{"formula": "Mg2NiCu3", "sg": "No. 166", "case": "substitutional Zn on the Mg site (ZnMg), 1/8 substitution", "xc": "DFT (PBEsol)", "ΔE_sub [eV]": 0.41}
{"formula": "Ru5Rh", "sg": "No. 8", "xc": "PET-OMat-S (machine-learned potential)", "formation energy [eV/atom]": 0.00}
{"formula": "Ta3NbC2N2", "sg": "P-6m2", "case": "(11-20) surface, 4.5 Å film", "xc": "N12", "electronic density of states near the Fermi level (within about 0.2 eV) [states/eV per atom]": 0.779}
{"formula": "MgCuSb", "sg": "No. 36", "case": "substitutional Se on the Sb site (SeSb), 1/8 substitution", "xc": "HSE06 hybrid DFT", "electronic density of states near the Fermi level (within about 0.4 eV) [states/eV per atom]": 0.138}
{"formula": "RuIr5", "sg": "Cmmm", "case": "(100) surface, 5.7 Å film", "xc": "HSE06 hybrid DFT", "electronic density of states near the Fermi level (within about 0.2 eV) [states/eV per atom]": 0.781}
{"formula": "Cd2SSe", "sg": "No. 122", "case": "neutral He at an interstitial site (He_i), cell size N_atoms = 40", "xc": "r2SCAN meta-GGA", "calculated width of the largest electronic gap close to E_F [eV]": 1.315, "calculated E_LUMO − E_HOMO [eV]": 1.315}
{"formula": "Sr2CN2ClBr", "sg": "No. 8", "case": "substitutional Ga on the C site (GaC), with 12.5% gallium", "xc": "HSE06 hybrid DFT", "calculated width of the largest electronic gap close to E_F [eV]": 2.970, "calculated E_LUMO − E_HOMO [eV]": 1.755, "net spin magnetization integrated over the cell [μ_B]": 1, "maximum spin magnetic moment on a single atom [μ_B]": 0.607}
{"formula": "Zr2AsN", "sg": "No. 123", "xc": "DFT (PBEsol)", "remark": "doubtful: the cell and its end members may not have kept one structure", "enthalpy of mixing ΔH_mix from the Fm-3m end members ZrN and ZrAs [meV atom⁻¹]": 575.8}
{"formula": "Al2O3 (alumina)", "sg": "No. 60", "case": "substitutional Se on the Al site (SeAl), 1/16 substitution", "xc": "HSE06 hybrid DFT", "ΔE_sub [eV]": 10.35}
{"formula": "TiNb2Si5Ge", "sg": "No. 5", "xc": "r2SCAN+SOC", "volume per atom [Å³ per atom]": 14.6}
{"formula": "Ca2AuGa", "sg": "No. 123", "case": "(110) slab, film thickness 7.6 Å", "xc": "r2SCAN meta-GGA", "work function [eV]": 3.25}
{"formula": "La3Al2Sn2", "sg": "No. 71", "case": "(010) slab, film thickness 4.6 Å", "xc": "HSE06 hybrid DFT", "remark": "doubtful: it includes the strain energy of another functional's geometry", "surface energy σ [J m⁻²]": 1.12}
{"formula": "Cd4HgSe2Te3", "sg": "No. 160", "case": "(010) slab, film thickness 4.5 Å", "xc": "HSE06 hybrid DFT", "VBM depth below vacuum [eV]": 5.91}
{"formula": "TiFe3Al2", "sg": "No. 123", "xc": "HSE06 hybrid DFT", "net magnetic moment μ [Bohr magnetons per atom]": 0.39}
{"formula": "Al4GaP2As3", "sg": "No. 8", "xc": "WC", "hole eff. mass (directional harmonic avg.) [mₑ]": 0.359}
{"formula": "Hf3Zr3GaSb2", "sg": "No. 189", "case": "(10-10) slab, film thickness 6.5 Å", "xc": "HSE06 hybrid DFT", "calculated band gap [eV]": 0.00}